DFT results

According to r2SCAN+D4, gold(I) sulfate (Au2SO4) (Ccce) has a net spin moment of 0.00 μB/atom. According to r2SCAN+rVV10, potassium pentafluoroantimonate(III) (K2SbF5) (Cmcm) has a net spin moment of 0.00 μB/atom.